Computed values

1. the aqueous cleavage of the Si-H bond of SiH2(OH)-H by HF, 3 further explicit waters, etchant at 1 mol/L, associative path: PBE0-D3(BJ)/SMD//B3LYP-D4 (remark: this method missed its lab check; in ωB97M-V/SMD it lies below a neighboring minimum, so is no barrier from that side) Gibbs energy of the first transition state relative to the separated reactants (Si-F forms and 2 H transfers, 25 °C) 50.5 kJ/mol
2. reaction of the F⁻ anion with SiF3–OSiH3 (model compound for SiO2) that cleaves the Si–O linkage in water, 6 extra explicit H2O, [etchant] = 1 M, associative pathway: ωB97M-V/C-PCM//B3LYP-D4 (remark: this method missed its lab check; no saddle was found, so a constrained structure stands in for it) Gibbs energy of the first transition state relative to the separated reactants (Si-F forms, 25 °C) 28.8 kJ/mol
3. the aqueous cleavage of the Si-O bond of SiF3-OSiH3 (a cluster model of SiO2) by HF, 6 further explicit waters, etchant at 1 mol/L, associative path: r²SCAN-D4/SMD//B3LYP-D4 (remark: this method missed its lab check; no saddle was found, so a constrained structure stands in for it) Gibbs energy of the first transition state relative to the separated reactants (Si-F forms, 25 °C) 25.3 kJ/mol
4. aqueous cleavage of the Si-O bond of Si(OSiH3)2(O⁻)-OSiH3 (a cluster model of SiO2 in an alkali) by acid hydrolysis with H3O⁺, 3 extra explicit H2O, [etchant] = 1 M, associative pathway: ωB97M-V/C-PCM//B3LYP-D4 (remark: this method missed its lab check; in ωB97M-V/SMD it lies below a neighboring minimum, so is no barrier from that side) Gibbs energy of the first transition state relative to the separated reactants (Si-O forms, 25 °C) -43.7 kJ/mol, Gibbs energy of the second transition state relative to the separated reactants (H transfer, 25 °C) -18.0 kJ/mol, Gibbs energy of the third transition state relative to the separated reactants (H transfer, 25 °C) -21.8 kJ/mol
5. Ge-Ge bond-breaking attack of OH⁻(aq) on the GeH2(GeH3)-GeH3 cluster model of germanium, extra explicit H2O: 2, etchant: 1 mol/L, pathway: direct, no adduct: PBE0-D3(BJ)/SMD//B3LYP-D4 (remark: this method missed its lab check; no saddle was found, so a constrained structure stands in for it) Gibbs energy of the first transition state relative to the separated reactants (Ge-O forms, Ge-Ge breaks and H transfer, 25 °C) 86.6 kJ/mol
6. Ge-Ge bond-breaking attack of NH2O⁻(aq) on the GeH(GeH3)(OH)-GeH3 cluster model of germanium, 3 extra explicit H2O, [etchant] = 1 M, associative pathway: LC-ωPBE-D3(BJ)/SMD//B3LYP-D4 (remark: this method missed its lab check; no saddle was found, so a constrained structure stands in for it) Gibbs energy of the first transition state relative to the separated reactants (Ge-O forms, 25 °C) 22.7 kJ/mol
7. Cd–Te bond oxidation in Cd(OH)(H2O)2-TeH (CdTe cluster model) by aqueous Br2, 3 extra explicit H2O, [etchant] = 1 M, multistep oxidation pathway: PBE0-D3(BJ)/SMD//B3LYP-D4 (remark: this method missed its lab check; no saddle was found, so a constrained structure stands in for it; a structure keeps a stray imaginary mode; includes the metal's uptake of water; the metal may hold too few waters) Gibbs energy of the first transition state relative to the separated reactants (Te-Br forms, 25 °C) 3.8 kJ/mol, Gibbs energy of the third transition state relative to the separated reactants (Te-Br forms, 25 °C) -116.0 kJ/mol
8. HCl-induced splitting of NbO(OH)2-ONbO(OH)2 (Nb2O5 model cluster) at its Nb–O bond under aqueous conditions, explicit solvation by 3 extra waters, 1 molar etchant in preassociated form, bond from metal to entering group formed first: PBE0-D3(BJ)/SMD//B3LYP-D4 (remark: this method missed its lab check; includes the metal's uptake of water; the metal may hold too few waters; forms with a further bridge, which can be much lower, were left out) Gibbs energy of the first transition state relative to the separated reactants (Nb-Cl forms, 25 °C) -8.8 kJ/mol, Gibbs energy of the intermediate relative to the separated reactants (with the bond whole and a new group other than water on the metal, 25 °C) -27.7 kJ/mol, Gibbs energy of the second transition state relative to the separated reactants (Nb-O breaks, 25 °C) 4.7 kJ/mol, Gibbs energy of the product complex relative to the separated reactants (25 °C) -10.0 kJ/mol
9. aqueous cleavage of the Si-O bond of Si-OH at a corner of the cage Si4O6, whose other corners bear H (a cluster model of SiO2) by HF2⁻, 3 extra explicit H2O, [etchant] = 1 M, associative pathway: PBE0-D3(BJ)/SMD//B3LYP-D4 (remark: this method missed its lab check) Gibbs energy of the first transition state relative to the separated reactants (Si-F forms, 25 °C) 36.2 kJ/mol, Gibbs energy of the second transition state relative to the separated reactants (Si-F forms and 3 H transfers, 25 °C) 37.6 kJ/mol, Gibbs energy of the second intermediate relative to the separated reactants (adduct, 25 °C) -14.0 kJ/mol, Gibbs energy of the third transition state relative to the separated reactants (Si-O breaks, 25 °C) 12.1 kJ/mol
10. the aqueous oxidation of the Si-Si bond of Si(OH)F-Si on an edge of a ten-atom cage cut from silicon and capped with H, as on a (100) face (a cluster model of silicon) by H2O2 with HCl, 3 further explicit waters, etchant at 1 mol/L, its parts already together, multistep oxidation: PBE0-D3(BJ)/SMD//B3LYP-D4 (remark: this method missed its lab check; in ωB97M-V/SMD it lies below a neighboring minimum, so is no barrier from that side) Gibbs energy of the first transition state relative to the separated reactants (Si-O forms and 2 H transfers, 25 °C) 52.8 kJ/mol
11. the aqueous oxidation of the Ge-Si bond of Ge(SiH3)(OH)F-SiH3 (a cluster model of SiGe) by HO2⁻, 3 further explicit waters, etchant at 1 mol/L, multistep oxidation: LC-ωPBE-D3(BJ)/SMD//B3LYP-D4 (remark: this method missed its lab check; no saddle was found, so a constrained structure stands in for it) Gibbs energy of the first transition state relative to the separated reactants (Si-O forms, 25 °C) 20.9 kJ/mol, Gibbs energy of the second transition state relative to the separated reactants (Ge-Si breaks, 25 °C) 18.0 kJ/mol
12. reaction of F⁻(aq) with the low-k SiOCH model cluster SiF3-CH3 that breaks the Si–C bond, 6 extra explicit H2O, [etchant] = 1 M, associative pathway: ωB97M-V/SMD//B3LYP-D4 (remark: this method missed its lab check; no saddle was found, so a constrained structure stands in for it) Gibbs energy of the first transition state relative to the separated reactants (Si-F forms, 25 °C) 24.1 kJ/mol
13. H3O⁺-driven hydrolytic Si–O bond breaking in aqueous solution for Si(CH2OH)(OH)2–OSiH3, a cluster model of a low-k film or silane monolayer, 3 extra explicit H2O, [etchant] = 1 M, associative pathway: PBE0-D3(BJ)/SMD//B3LYP-D4 (remark: this method missed its lab check; in ωB97M-V/SMD it lies below a neighboring minimum, so is no barrier from that side; probably too high, as the hydronium must stay beside the bond) Gibbs energy of the first transition state relative to the separated reactants (Si-O forms and 2 H transfers, 25 °C) 77.0 kJ/mol, Gibbs energy of the second transition state relative to the separated reactants (Si-O breaks and H transfer, 25 °C) 73.8 kJ/mol
14. silicon nitride wet-etch step in which aqueous HF with H3PO4 breaks the Si-N bond of the model cluster Si(NHSiH3)2F-NHSiH3, 3 extra explicit H2O, [preassociated etchant] = 1 M, associative mechanism: LC-ωPBE-D3(BJ)/SMD//B3LYP-D4 (remark: this method missed its lab check; no saddle was found, so a constrained structure stands in for it) Gibbs energy of the first transition state relative to the separated reactants (Si-F forms, 25 °C) 37.8 kJ/mol
15. splitting of Ga(OH)2(H2O)-NHGa(OH)2(H2O) (model cluster for GaN) at its Ga–N bond by the HF2⁻ anion together with the NH4⁺ cation in aqueous medium, explicit solvation by 3 extra waters, 1 molar etchant in preassociated form, bond from metal to entering group formed first: r²SCAN-D4/SMD//B3LYP-D4 (remark: this method missed its lab check; includes the metal's uptake of water; the metal may hold too few waters; forms with a further bridge, which can be much lower, were left out) Gibbs energy of the first transition state relative to the separated reactants (Ga-F forms, 25 °C) -13.2 kJ/mol
16. aqueous cleavage of the Si-Br bond of Si(SiH3)3-Br (a cluster model of silicon after a halogen's etch) by HO2⁻ (keeping its O-O bond), 3 extra explicit H2O, [etchant] = 1 M, associative pathway: LC-ωPBE-D3(BJ)/SMD//B3LYP-D4 (remark: this method missed its lab check; no saddle was found, so a constrained structure stands in for it) Gibbs energy of the first transition state relative to the separated reactants (Si-O forms, 25 °C) 21.1 kJ/mol, Gibbs energy of the second transition state relative to the separated reactants (Si-Br breaks, 25 °C) -56.2 kJ/mol